BEEF-vdW gives the Sc-Ni compound ScNi3 [Pm-3m, cubic] a volumetric mass density of 7.06 g/cm3. VASP (r2SCAN) gives GaAs with 1.2×10¹⁴ cm⁻³ Ge at +0.44% strain (remark: the next with an even envelope) an energy separation to the next level of 17.9 meV. r2SCAN+rVV10 predicts that thorium titanium antimonide (ThTiSb) [I4/mmm, tetragonal] has a magnetic moment per atom of 0.0 Bohr magnetons per atom. DFT-HSE06 gives the Sr-Mg-Bi compound SrMg2Bi2 [P-3m1, trigonal] a calculated VBM–CBM gap of 1.1 eV. DFT-PBE predicts that calcium molybdenum phosphide (CaMo2P2) [I4/mmm, tetragonal] has a volumetric mass density of 5.56 g/cm3, a cohesion energy of 4.90 eV atom⁻¹ and a Fermi-level density of states of 0.79 per eV per atom. DFT-PBEsol gives +2.5%-strained Si(111) with a 1:1:1 mixed CH3/Cl/H termination an energy of grafting of -0.142 eV per site. HSE06, as a correction to r2SCAN+rVV10 gives Pb2GeSiO6(0001) surface [P-31c, trigonal] (against: CdTe) a HSE06 ionization potential of 5.01 eV and an electron affinity χ calculated with HSE06 of 1.45 eV. DFT-PBE gives the H–Si–Si–Cl surface dimer under +1% strain a combined strain and steric hindrance energy of 0.04 eV per dimer and an electron removal energy of 5.26 eV. G0W0 from r2SCAN predicts that YBO3 [R-3c] has a lowest direct QP gap from one-shot GW starting from r2SCAN of 8.36 eV and an offset of the smallest direct gap above the band gap in G0W0 starting from r2SCAN of 0.30 eV. r2SCAN+rVV10, against HSE06's band edges predicts that H_i in barium phosphide (Ba3P2) [R-3c, rhombohedral] has a H_i acceptor level above the VBM of 1.00 eV. the study of doping limits (r2SCAN+rVV10, against HSE06's band edges) gives silver niobium selenide (Ag3NbSe4) [P-43m, cubic] a p-type pinning level E_pin − E_VBM of 0.11 eV, a CBM energy minus n-type Fermi-level pinning energy of 0.86 eV and a min(n-type doping limit below CBM, p-type doping limit above VBM) of 0.11 eV. DFT-HSE06 predicts that wurtsalt ZrZnN2 has a calculated VBM–CBM gap of 3.2 eV. HSE06 defect energies with mass action predicts that WS2:Nb (N_Nb = 10^20.3 cm⁻³, T_growth = 1100 °C, anion share = 0.85) (remark: in holes, at the solubility limit) has a log₁₀(doping limit/cm⁻³) of 20.69. DFT-r2SCAN gives the Hf-Ga-Sn compound Hf5GaSn3 [P63/mcm, hexagonal] a volumetric mass density of 11.77 g/cm3, a decomposition energy ΔE_d (compound minus competing phases) of -57 meV per atom, a cohesion energy of 5.47 eV atom⁻¹ and a Fermi-level density of states of 0.53 per eV per atom. DFT-r2SCAN predicts that Na3NO4 [R3c, rhombohedral] has a calculated VBM–CBM gap of 4.7 eV. r2SCAN+rVV10 predicts that CsTlF2 [P21/c] has a volumetric mass density of 6.53 g/cm3 and a cohesion energy of 3.60 eV atom⁻¹.